Zr2TiGeO8 (space group Cm), at 15 GPa by B3LYP → computed direct gap E_g,dir 5.552 eV
SiC (silicon carbide) (space group No. 187), -2% uniaxial strain along [1-100] by GW (G0W0@PBEsol) → computed direct gap E_g,dir 2.734 eV; vs measured: unstrained SiC (3C, F-43m): smallest direct gap 6.0 eV (298 K)